{"compound": "formation of Mo(NH2)(HF)F* from Mo(NH3)F2* on the Mo/N-terminated (001) surface of β-Mo2N", "method": "rev-vdW-DF2", "N-H bond length in the transition state (breaking bond) [Å]": 1.45, "F-H bond length in the transition state (forming bond) [Å]": 1.08, "imaginary frequency of the transition state (magnitude, rigid slab) [cm-1]": 279, "net charge on the adsorbate at the saddle point (Bader partitioning) [e]": -0.48, "zero-point energy correction to the forward activation energy [eV]": -0.12}